DFT results

Formula  System  Theory  Remark  XPS chemical shift of P 2p3/2 vs. P bonded to 3 H in PH₃(g) [eV]
amorphous HfO2 with 6.7 F per nm²  P atom (bonded to 3 H, and to Hf of the surface) of intact adsorbed PH3, coverage 0.84 per nm²  PBEsol ΔSCF on r²SCAN+rVV10 geometries  not checked against measurements; one small patch, and a learned potential made the glass; the surface is metastable, as it has a lower form; a bond of the surface opens  0.16